Simulation summary

Q: What does HSE06 give for AgScTe$_2$ (P$\bar{4}$2$_1$m)?
A: The magnetic moment per atom is 0.0 μB per atom.

Task: estimate the r²SCAN+rVV10 result for Bi$_4$S$_3$Se$_3$ (Pmc2$_1$).
Answer: magnetic moment per atom 0.0 μB per atom

Q: What does r²SCAN+U give for NiO$_4$Rb$_5$ (Pbca) (remark: the magnetic order is undecided)?
A: The magnetic moment per atom is 0.0 μB per atom.

Q: What does optB86b-vdW give for GaPt$_4$Zn$_3$ (Pmmm)?
A: The magnetic moment per atom is 0.0 μB per atom.

Q: What does r²SCAN+rVV10 give for half-Heusler BiMgNi?
A: The magnetic moment per atom is 0.0 μB per atom.

Q: What does r2SCAN give for AgCoO$_4$Pt (Imma)?
A: The magnetic moment per atom is 0.0 μB per atom.

Task: estimate the r2SCAN result for Cr$_5$Si$_3$ (I4/mcm).
Answer: magnetic moment per atom 0.0 μB per atom

Q: What does r2SCAN give for CoS$_2$Zn (I$\bar{4}$2d)?
A: The magnetic moment per atom is 0.0 μB per atom.

Q: What does r²SCAN+U give for Sr2CrVO6 (Fm-3m)?
A: The magnetic moment per atom is 0.0 μB per atom.

Task: estimate the r2SCAN result for LaNi4Pd8 (I4/mmm).
Answer: magnetic moment per atom 0.4 μB per atom

Task: estimate the r²SCAN+rVV10 result for As$_2$S$_2$Sn (R$\bar{3}$m).
Answer: magnetic moment per atom 0.0 μB per atom

Task: estimate the r2SCAN result for τ4-Al$_3$FeSi$_2$ (Pbcn).
Answer: magnetic moment per atom 0.0 μB per atom

Q: What does r2SCAN give for ilmenite-type magnesium metastannate (R$\bar{3}$)?
A: The magnetic moment per atom is 0.0 μB per atom.

Task: estimate the HSE06 result for Bi$_2$La$_4$Mn$_2$O$_4$Te (I4/mmm).
Answer: magnetic moment per atom 0.0 μB per atom

Q: What does r2SCAN give for GeLiZn (P$\bar{6}$m2)?
A: The magnetic moment per atom is 0.0 μB per atom.

Task: estimate the r²SCAN+U result for Ba$_3$HfSe$_9$Ta$_2$ (P6$_3$/mmc).
Answer: magnetic moment per atom 0.0 μB per atom